Calculated properties

When Cs2ThI3Cl3 (space group P3) is calculated with DFT (r2SCAN), the formation energy is -2.05 eV/atom.
We ran DFT-PBE on Cs4ZnO3 (space group C2/c, monoclinic) and found that its formation energy is -1.17 eV/atom.
When HoVRu5Ge2 (space group P4/mmm, tetragonal) is calculated with DFT-PBE (remark: 4f moments left out), the magnetic moment is 0.00 μB/atom.
When Li2PbGeS4 (space group I-42m, tetragonal) is calculated with an optimally tuned hybrid (PBE-based, with a spin-orbit correction), the computed excess of the least direct gap over the band gap, by the optimally tuned hybrid is 0.05 eV.
We ran r2SCAN+rVV10 on Rb2WSe4 (space group Pnma) and found that its density is 4.83 g/cm³, its energy above competing phases is -80 meV/atom and its cohesive energy is 3.96 eV/atom.
When Mg5(OH)10·18H2O (space group P1, triclinic) is calculated with DFT (r2SCAN), the formation energy is -1.27 eV/atom.
When Mn3FeCo8Si4 (space group Pm-3m) is calculated with DFT (r2SCAN), the volume is 10.9 Å³/atom.
When GeS4 (space group I-4, tetragonal) (no spin) is calculated with DFT-PBE, the computed band gap is 1.89 eV.
When TlLu6Sc5O18 (space group P1, triclinic) is calculated with hybrid DFT (HSE06), the magnetic moment is 0.00 μB/atom.
When CoAuF6 (space group I4/m, tetragonal) is calculated with r2SCAN+U, the formation energy is -1.60 eV/atom.
When CeTiGeH (space group P4/nmm) is calculated with DFT-PBE, the largest atomic moment is 0.27 μB, the magnetisation is 0.01 T, the size of the spin polarisation at Fermi level is 59 % and the lead of parallel spins over the best other order is 0.0 meV per magnetic atom.
When Mg4Ag7Ga5 (space group P-43m, cubic) is calculated with DFT-PBE, the energy above competing phases is 30 meV/atom.
We ran r2SCAN+rVV10 on KV3O6(SeO3)2 (space group P63) and found that its magnetic moment is 0.00 μB/atom.
When RbNbSe2 (space group P63/mmc, hexagonal) is calculated with HSE06+D3, the computed least direct gap is 1.60 eV, the density is 6.26 g/cm³ and the energy above competing phases is 15 meV/atom.
When BaMg2AgIn (space group I4mm, tetragonal) is calculated with DFT (r2SCAN), the magnetic moment is 0.00 μB/atom.
We ran DFT (r2SCAN) on Ba4Cu3ReO12 (space group P3m1) and found that its magnetic moment is 0.10 μB/atom.
We ran DFT (r2SCAN) on YCo2Si2 (space group I4/mmm) (no spin) and found that its density is 6.05 g/cm³, its cohesive energy is 5.34 eV/atom and its states at Fermi level is 0.42 per eV per atom.
When K2MnPdF6 (space group P21/c, monoclinic) is calculated with hybrid DFT (HSE06), the volume is 15.1 Å³/atom.
We ran hybrid DFT (HSE06) on Si(CN)Cl3 (space group R3m, rhombohedral) and found that its computed band gap is 6.96 eV.
We ran r2SCAN+rVV10 on Cs2NbOF5 (space group I4mm) and found that its formation energy is -3.29 eV/atom.
We ran DFT-PBE on Gd4P2Se3 (space group Immm) and found that its magnetic moment is 0.00 μB/atom.
When LuAgOSe (space group R-3m, rhombohedral) is calculated with hybrid DFT (HSE06), the computed band gap is 1.05 eV.
We ran r2SCAN+rVV10 on GeBr (space group P-3m1, trigonal) and found that its volume is 29.8 Å³/atom.
We ran DFT (r2SCAN) on TiOF (space group C2/m, monoclinic) (remark: the magnetic order is undecided) and found that its largest atomic moment is 0.27 μB, its magnetisation is 0.00 T, its size of the spin polarisation at Fermi level is 0.0 % and its lead of parallel spins over the best other order is -4 meV per magnetic atom.